DFT results

formula & system & functional & remark & result \\
\hline
freestanding 1L h-BN & one impact of a neutral 25 eV Ne atom, perpendicular impact aimed 0.71 Å off a top B and 0.73 Å off a top N, slab held at 0 K, depths counted downward from the highest host atom, negative above it & r²SCAN molecular dynamics & one trajectory, not a mean & kinetic energy of the slab (at 94 fs) 11.11 eV; kinetic energy of the slab (at 174.8 fs) 11.76 eV \\
Si(100)-(2×1), with one H on each dimer atom & one impact of a neutral 25 eV Kr atom, incident along the normal, on a line that passes 1.92 Å from Si 1.2 Å below the top and 0.14 Å from Si 2.5 Å below the top, slab at 0 K, depths below the host's highest atom, negative above it & r²SCAN molecular dynamics & one trajectory, not a mean & kinetic energy of the slab (at 1.3 fs) 0.00 eV; kinetic energy of the slab (at 9.8 fs) 0.00 eV; kinetic energy of the slab (at 18.4 fs) 0.01 eV; kinetic energy of the slab (at 27.1 fs) 0.02 eV; kinetic energy of the slab (at 35.9 fs) 0.09 eV; kinetic energy of the slab (at 45.4 fs) 0.80 eV \\
MgO(100) surface without adsorbates & one impact of a neutral 15 eV Ar atom, perpendicular impact aimed 1.09 Å off a top O and 1.11 Å off a top Mg, slab held at 0 K, depths counted downward from the highest host atom, negative above it & r²SCAN molecular dynamics & the total energy wasn't well conserved; one trajectory, not a mean & kinetic energy of the slab (at 1.3 fs) 0.00 eV; kinetic energy of the slab (at 8.9 fs) 0.00 eV; kinetic energy of the slab (at 16.6 fs) 0.00 eV; kinetic energy of the slab (at 24.3 fs) 0.06 eV; kinetic energy of the slab (at 33.2 fs) 1.65 eV; kinetic energy of the slab (at 35.5 fs) 2.87 eV \\
reconstructed β-Si$_3$N$_4$(0001) without any termination & one impact of a neutral 35 eV Ar atom, normal incidence, aim offset 0.1 Å from the highest Si atom, miss distances 0.10 Å from Si 0.6 Å under the top and 1.66 Å from N at the top, slab 0 K, depth below the host's highest atom, negative above & r²SCAN molecular dynamics & one trajectory, not a mean & kinetic energy of the slab (at 50.3 fs) 10.42 eV; kinetic energy of the slab (at 70.6 fs) 7.93 eV; kinetic energy of the slab (at 90.8 fs) 8.78 eV; kinetic energy of the slab (at 110 fs) 11.17 eV; kinetic energy of the slab (at 151.1 fs) 10.42 eV; kinetic energy of the slab (at 276.4 fs) 4.64 eV \\
amorphous Al$_2$O$_3$ with no surface termination & one impact of a neutral 25 eV Ar atom, impinging along the normal, 0.1 Å off the middle of the widest gap between top atoms, lateral distances 0.60 Å to O sitting 1.6 Å below the top and 1.78 Å to Al sitting 1.7 Å below the top, 0 K slab, depths referenced to the host's top atom (positive below, negative above) & r²SCAN molecular dynamics & the total energy wasn't well conserved; one trajectory, not a mean; a learned potential made the glass & kinetic energy of the slab (at 264 fs) 8.52 eV \\
bare monoclinic HfO$_2$(-111) slab & one impact of a neutral 25 eV Ar atom, incidence angle 30° to the normal, impact parameters 1.97 Å (O, 1.0 Å below the top) and 0.48 Å (Hf, 1.5 Å below the top), 0 K, depth zero at the highest host atom, positive inward, negative outward & r²SCAN molecular dynamics & one trajectory, not a mean & kinetic energy of the slab (at 134.3 fs) 3.97 eV; kinetic energy of the slab (at 218.3 fs) 5.37 eV \\
TiN(100) surface without adsorbates & one impact of a neutral 25 eV Ar atom, normal incidence, aim offset 0.1 Å from the highest Ti atom, miss distances 0.10 Å from Ti at 0.2 Å depth and 0.10 Å from N at 2.2 Å depth, slab 0 K, depth below the host's highest atom, negative above & r²SCAN molecular dynamics & one trajectory, not a mean & kinetic energy of the slab (at 172 fs) 9.00 eV; kinetic energy of the slab (at 214 fs) 6.24 eV \\
α-cristobalite SiO2(101) with 4.9 single silanols per nm², after adding 2.5 HCl per nm² & one impact of a neutral 25 eV Ar atom, incident along the normal, aimed at a point 0.1 Å from the highest Si atom, on a line that passes 1.16 Å from H 0.5 Å above the top and 0.81 Å from O 0.1 Å below the top, slab at 0 K, depths below the host's highest atom, negative above it & r²SCAN molecular dynamics & the total energy wasn't well conserved; one trajectory, not a mean & kinetic energy of the slab (at 1.2 fs) 0.00 eV; kinetic energy of the slab (at 7.1 fs) 0.00 eV; kinetic energy of the slab (at 13 fs) 0.00 eV; kinetic energy of the slab (at 19 fs) 0.07 eV; kinetic energy of the slab (at 26.3 fs) 2.68 eV; kinetic energy of the slab (at 27.6 fs) 3.99 eV \\
isolated graphene monolayer & one impact of a neutral 50 eV Ar atom, normally incident, aimed 0.76 Å from one top-layer C atom and 0.86 Å from another, substrate temperature 0 K, depths relative to the highest substrate atom, negative above it & r²SCAN molecular dynamics & one trajectory, not a mean & kinetic energy of the slab (at 0.8 fs) 0.00 eV; kinetic energy of the slab (at 5 fs) 0.00 eV; kinetic energy of the slab (at 9.2 fs) 0.05 eV; kinetic energy of the slab (at 13.7 fs) 1.17 eV; kinetic energy of the slab (at 18 fs) 6.63 eV; kinetic energy of the slab (at 19.3 fs) 9.37 eV \\
Mo(110), with half a layer of O in threefold hollows (2×1) & one impact of a neutral 25 eV Xe atom, incident along the normal, aimed at a point 0.1 Å from the highest Mo atom, on a line that passes 1.77 Å from O 1.1 Å above the top and 1.78 Å from O 1.1 Å above the top, slab at 0 K, depths below the host's highest atom, negative above it & r²SCAN molecular dynamics & one trajectory, not a mean & kinetic energy of the slab (at 1.3 fs) 0.00 eV; kinetic energy of the slab (at 11.6 fs) 0.00 eV; kinetic energy of the slab (at 22.3 fs) 0.01 eV; kinetic energy of the slab (at 33.3 fs) 0.23 eV; kinetic energy of the slab (at 45.2 fs) 1.30 eV; kinetic energy of the slab (at 51 fs) 3.98 eV \\
monolayer of WSe2 & one impact of a neutral 5 eV H atom, incident along the normal, on a line that passes 0.51 Å from Se at the top and 1.48 Å from W 1.7 Å below the top, slab at 0 K, depths below the host's highest atom, negative above it & r²SCAN molecular dynamics & one trajectory, not a mean & kinetic energy of the slab (at 0.3 fs) 0.00 eV; kinetic energy of the slab (at 2.3 fs) 0.00 eV; kinetic energy of the slab (at 4.3 fs) 0.00 eV; kinetic energy of the slab (at 6.4 fs) 0.00 eV; kinetic energy of the slab (at 7.8 fs) 0.03 eV; kinetic energy of the slab (at 9.3 fs) 0.12 eV \\
ML MoS$_2$ & one impact of a neutral 25 eV Kr atom, normally incident, aimed 1.44 Å from one top-layer S atom and 1.89 Å from another, substrate temperature 0 K, depths relative to the highest substrate atom, negative above it & r²SCAN molecular dynamics & one trajectory, not a mean & kinetic energy of the slab (at 1.3 fs) 0.00 eV; kinetic energy of the slab (at 9.8 fs) 0.00 eV; kinetic energy of the slab (at 18.5 fs) 0.02 eV; kinetic energy of the slab (at 27.4 fs) 0.33 eV; kinetic energy of the slab (at 37.6 fs) 2.28 eV; kinetic energy of the slab (at 54.3 fs) 4.66 eV \\